Simulation summary

B3LYP-D4/C-PCM with 12 explicit outer waters predicts that [SiF5(OH)]²⁻ in aqueous solution (octahedral, singlet) has an average first-shell Si–F distance of 1.722 angstrom, a d_avg(Si–OH) of 1.738 angstrom, a no. of H-bonds donated to outer H₂O of 1 and a no. of H-bonds accepted from outer H₂O of 8.